DFT results

Compound & Theory & Remark & 0 K thermochemical threshold energy [eV] \\
\hline
the gas-phase dissociative ionization e⁻ + SbFBr2 → SbBr2⁺ + F + 2 e⁻ & PBE0-D3(BJ)//ωB97X-D3(BJ) & not checked against measurements & 12.49 \\
PbCl + O⁺ + 2e⁻ channel in the electron ionization of gas-phase PbOCl & PBE0-D3(BJ)//ωB97X-D3(BJ) & not checked against measurements & 16.47 \\